a Ge vacancy near the interface of GeO2 on Ge(001), 5.1 Å into the Ge from interface 1, at a site bonded to 4 Ge; HSE (remark: one site in one model; one charge is only metastable; not converged with the cell's size; this method missed its lab check); Fermi energy relative to the Ge VBM at which charge states +1 and 0 are equally stable: -0.39 eV; (+1/0) charge transition level below the CBM of Ge: 1.05 eV; E(+1/0) − EV, with EV of amorphous GeO2: 3.15 eV; E_CBM(a-GeO2) − ε(+1/0): 2.04 eV; Fermi energy relative to the Ge VBM at which charge states -2 and -3 are equally stable: 0.79 eV; (-2/-3) charge transition level below the CBM of Ge: -0.13 eV